r2SCAN meta-GGA predicts that Ni₂Co₃Lu [P6/mmm, no. 191] has a ΔEf of -0.17 eV/atom.